RPA@r2SCAN predicts that rhombohedral W2PtAl3 in #166 has a heat of formation of -0.29 eV/atom.
rMS-RPBEl gives TaMoCo3Ni3 in Amm2 (remark: doubtful: it includes the strain energy of another functional's geometry) a heat of formation of -0.15 eV/atom.
r2SCAN predicts that tetragonal ordered Sn0.5Si0.5As in #122 has a heat of formation of 0.10 eV/atom.
PBEsol gives Ge3SSeTe in Cm a heat of formation of -0.19 eV/atom.
MACE-MPA-0 (machine-learned potential) gives rhombohedral ordered CoGa0.75Al0.25 in #166 a heat of formation of -0.37 eV/atom.
rSCAN predicts that tetragonal TaW5Mo4 in #123 (remark: doubtful: it includes the strain energy of another functional's geometry) has a heat of formation of -0.03 eV/atom.
HSE06 predicts that C4SO7 in R3 (remark: doubtful: it includes the strain energy of another functional's geometry) has a heat of formation of -0.32 eV/atom.
PBEsol predicts that tetragonal Ti2Co2In in #127 has a heat of formation of -0.34 eV/atom.